α-cristobalite SiO2(101) surface with 4.9 NH2 groups per nm², MoCl5 adsorbed, surface cell area 1.63 nm²; transition-state theory on r²SCAN+rVV10 (remark: not checked against measurements; the slab has a lower form; the surface is metastable, as it has a lower form); Arrhenius desorption activation energy of the intact molecule at 250 °C: 1.48 eV; log10 of the prefactor of molecular desorption in s⁻¹ at 250 °C: 18.2; log10 k_des (k_des in s⁻¹) for desorption of the intact molecule at 150 °C: 0.5; log10 k_des (k_des in s⁻¹) for desorption of the intact molecule at 250 °C: 3.9; log10 k_des (k_des in s⁻¹) for desorption of the intact molecule at 350 °C: 6.2; log10 k_des (k_des in s⁻¹) for desorption of the intact molecule at 450 °C: 7.8